{"compound": "BaMgCoF6", "space_group": "C2/c", "method": "r²SCAN+U", "average Bader volume per Ba atom [Å^3]": 26.0, "average Bader volume per Mg atom [Å^3]": 4.5, "average Bader volume per Co atom [Å^3]": 9.3, "average Bader volume per F atom [Å^3]": 16.0}
{"compound": "Y2CuSn", "space_group": "P21/m", "method": "r²SCAN", "average Bader volume per Y atom [Å^3]": 18.4, "average Bader volume per Cu atom [Å^3]": 25.3, "average Bader volume per Sn atom [Å^3]": 37.0}
{"compound": "KSrInAs2", "space_group": "C2/m", "method": "r²SCAN+rVV10", "average Bader volume per K atom [Å^3]": 24.7, "average Bader volume per Sr atom [Å^3]": 21.6, "average Bader volume per In atom [Å^3]": 24.4, "average Bader volume per As atom [Å^3]": 42.6}
{"compound": "TlBaSrCa2Cu3O9", "space_group": "Pm", "method": "r²SCAN", "average Bader volume per Tl atom [Å^3]": 18.8, "average Bader volume per Ba atom [Å^3]": 21.7, "average Bader volume per Sr atom [Å^3]": 16.0, "average Bader volume per Ca atom [Å^3]": 11.0, "average Bader volume per Cu atom [Å^3]": 10.1, "average Bader volume per O atom [Å^3]": 12.8}
{"compound": "BaSr2UO6", "space_group": "Pc", "method": "r²SCAN", "average Bader volume per Ba atom [Å^3]": 24.0, "average Bader volume per Sr atom [Å^3]": 17.2, "average Bader volume per U atom [Å^3]": 14.1, "average Bader volume per O atom [Å^3]": 15.9}
{"compound": "Sc3Ni4B4C3", "space_group": "I4/mmm", "method": "r²SCAN", "average Bader volume per Sc atom [Å^3]": 9.6, "average Bader volume per Ni atom [Å^3]": 11.5, "average Bader volume per B atom [Å^3]": 6.3, "average Bader volume per C atom [Å^3]": 15.0}
{"compound": "Na2Hf2SnSe6", "space_group": "C2/m", "method": "r²SCAN+rVV10", "average Bader volume per Na atom [Å^3]": 9.5, "average Bader volume per Hf atom [Å^3]": 13.5, "average Bader volume per Sn atom [Å^3]": 22.0, "average Bader volume per Se atom [Å^3]": 35.2}
{"compound": "Al4SnTe7", "space_group": "Pmn21", "method": "r²SCAN+rVV10", "average Bader volume per Al atom [Å^3]": 8.5, "average Bader volume per Sn atom [Å^3]": 36.3, "average Bader volume per Te atom [Å^3]": 47.7}
{"compound": "CsS2O4", "space_group": "P21/c", "method": "r²SCAN", "average Bader volume per Cs atom [Å^3]": 36.9, "average Bader volume per S atom [Å^3]": 13.4, "average Bader volume per O atom [Å^3]": 18.5}
{"compound": "LaYPtZn", "space_group": "Amm2", "method": "r²SCAN", "average Bader volume per La atom [Å^3]": 24.0, "average Bader volume per Y atom [Å^3]": 17.7, "average Bader volume per Pt atom [Å^3]": 32.3, "average Bader volume per Zn atom [Å^3]": 24.1}
{"compound": "K2CeSc2Se6", "space_group": "C2/m", "method": "r²SCAN+rVV10", "average Bader volume per K atom [Å^3]": 22.1, "average Bader volume per Ce atom [Å^3]": 19.2, "average Bader volume per Sc atom [Å^3]": 10.9, "average Bader volume per Se atom [Å^3]": 37.8}
{"compound": "SmIrIn2", "space_group": "Cmcm", "method": "r²SCAN", "average Bader volume per Sm atom [Å^3]": 19.6, "average Bader volume per Ir atom [Å^3]": 25.9, "average Bader volume per In atom [Å^3]": 22.0}
{"compound": "V3Rh2Ir", "space_group": "Ima2", "method": "r²SCAN", "average Bader volume per V atom [Å^3]": 9.6, "average Bader volume per Rh atom [Å^3]": 17.0, "average Bader volume per Ir atom [Å^3]": 18.9}
{"compound": "LiTlPuCl6", "space_group": "P-31c", "method": "r²SCAN+U", "average Bader volume per Li atom [Å^3]": 3.8, "average Bader volume per Tl atom [Å^3]": 33.9, "average Bader volume per Pu atom [Å^3]": 18.1, "average Bader volume per Cl atom [Å^3]": 34.3}
{"compound": "ScHf2Ni4Si4", "space_group": "Immm", "method": "r²SCAN", "average Bader volume per Sc atom [Å^3]": 10.8, "average Bader volume per Hf atom [Å^3]": 12.7, "average Bader volume per Ni atom [Å^3]": 13.2, "average Bader volume per Si atom [Å^3]": 16.2}
{"compound": "Zr3Fe8In", "space_group": "R3m", "method": "r²SCAN", "average Bader volume per Zr atom [Å^3]": 14.3, "average Bader volume per Fe atom [Å^3]": 14.5, "average Bader volume per In atom [Å^3]": 18.6}
{"compound": "NbNiTe2", "space_group": "P21/c", "method": "r²SCAN+rVV10", "average Bader volume per Ni atom [Å^3]": 12.6, "average Bader volume per Nb atom [Å^3]": 14.7, "average Bader volume per Te atom [Å^3]": 31.9}
{"compound": "Sc3N2S", "space_group": "P-3m1", "method": "r²SCAN", "average Bader volume per Sc atom [Å^3]": 9.4, "average Bader volume per N atom [Å^3]": 14.9, "average Bader volume per S atom [Å^3]": 21.7}
{"compound": "Cs4Au3Tl", "space_group": "Pmm2", "method": "r²SCAN", "average Bader volume per Cs atom [Å^3]": 43.5, "average Bader volume per Au atom [Å^3]": 42.1, "average Bader volume per Tl atom [Å^3]": 45.9}
{"compound": "TiTaMoRu", "space_group": "P4mm", "method": "r²SCAN", "average Bader volume per Ti atom [Å^3]": 9.9, "average Bader volume per Ta atom [Å^3]": 14.3, "average Bader volume per Mo atom [Å^3]": 18.6, "average Bader volume per Ru atom [Å^3]": 19.7}
{"compound": "FeIr6Ga5", "space_group": "Immm", "method": "r²SCAN", "average Bader volume per Fe atom [Å^3]": 9.3, "average Bader volume per Ir atom [Å^3]": 17.9, "average Bader volume per Ga atom [Å^3]": 9.7}
{"compound": "Zr6PdIn2", "space_group": "P-62m", "method": "r²SCAN", "average Bader volume per Zr atom [Å^3]": 19.3, "average Bader volume per Pd atom [Å^3]": 26.3, "average Bader volume per In atom [Å^3]": 28.9}
{"compound": "Li8Mn2Pd2O11", "space_group": "P1", "method": "r²SCAN+U", "average Bader volume per Li atom [Å^3]": 2.9, "average Bader volume per Mn atom [Å^3]": 7.4, "average Bader volume per Pd atom [Å^3]": 13.6, "average Bader volume per O atom [Å^3]": 12.8}
{"compound": "K2AgMgBr5", "space_group": "Cmc21", "method": "r²SCAN+rVV10", "average Bader volume per K atom [Å^3]": 21.0, "average Bader volume per Ag atom [Å^3]": 22.0, "average Bader volume per Mg atom [Å^3]": 6.2, "average Bader volume per Br atom [Å^3]": 38.2}